First-principles data

Crystal & Case & Method & Remark & NQCC C_Q for ¹⁷O [MHz] & Electric field gradient asymmetry parameter \\
\hline
underdense amorphous InGaZnO4 of density 5.24 g/cm³ & O atom (bonded to 2 In and 1 Zn; 3.25 Å from the defect) at interstitial H (charge -1; as H on metal; nearest metals In at 1.8 Å, In at 1.9 Å, Zn at 2.6 Å, Ga at 2.8 Å and In at 3.4 Å) & r²SCAN & such values missed their lab check; a learned potential made the glass; usually not the lowest form at this charge; includes a lasting rearrangement of the glass & 4.46 & 0.49 \\